DFT results

formula  system  functional  remark  ε(+3/+2) − E_VBM, In0.5Ga0.5As [eV]  ε(+3/+1) − E_VBM, In0.5Ga0.5As [eV]  ε(+2/+1) − E_VBM, In0.5Ga0.5As [eV]
vacant indium site near the boundary between the Al2O3 overlayer and arsenic-terminated In0.5Ga0.5As(001)  5.4 Å from interface 2 on the In0.5Ga0.5As side, lower As-terminated In0.5Ga0.5As (001) abutting Al2O3, 4×As coordination  TASK  one site in one model; one charge is only metastable; the defect moves or rebonds away from this site; the same calculation in HSE06 missed its lab check  -0.35  -0.36  -0.36